crystal  symmetry  case  theory  remark  result
alpha-quartz SiO2  P3221  vacancy of O next to a vacancy of Si, in its lowest form at each charge  hybrid DFT (HSE06)  depends on the cell's size; not checked against measurements  change in charged-state formation energy at EF = VBM, q = -2, hydrostatic ΔV/V = -1.5% -281 meV; formation enthalpy change of the defect in charge state -2 with -2% equibiaxial strain in the (001) plane, Fermi energy at the valence-band edge -705 meV; ΔE_form (-1% strain, uniaxial stress ∥ [100], q = -2, EF at VBM, most stable orientation) -401 meV; ΔE_form (+1% strain, uniaxial stress ∥ [100], q = -2, EF at VBM, most stable orientation) -27 meV
baddeleyite (ZrO2)  -  vacancy–tantalum defect pair (V_O–Ta_Zr), ground-state structure at each charge state q  hybrid DFT (HSE06)  not checked against measurements  change in charged-state formation energy at EF = VBM, q = +1, hydrostatic ΔV/V = -1.5% -98 meV; change in charged-state formation energy at EF = VBM, q = +1, hydrostatic ΔV/V = +1.5% 71 meV; formation enthalpy change of the defect in charge state +1 with -2% equibiaxial strain in the (001) plane, Fermi energy at the valence-band edge -281 meV; formation enthalpy change of the defect in charge state +1 with +2% equibiaxial strain in the (001) plane, Fermi energy at the valence-band edge 122 meV; change in defect formation energy at -1% strain under uniaxial stress along [100], charge state +1, Fermi level at the VBM -50 meV; change in defect formation energy at +1% strain under uniaxial stress along [100], charge state +1, Fermi level at the VBM 45 meV